A vanadium-for-gallium substitution in rhombohedral ZnInGaO4 (R3m) (ordered host, 1×10²⁰ defects per cm³ in charge state +2, at 300 K, within the RTA, excluding free-carrier scattering) was studied in PBEsol (partly with r2SCAN force constants) + T-matrix and Boltzmann transport (remark: the same calculation in r2SCAN missed its lab check on dopants that give free carriers; the defect's scattering is probably a little low; the real, disordered material conducts heat much less well), where its phonon mean free path (MFP) at which cumulative κ reaches 50% of the total equals 190 nm.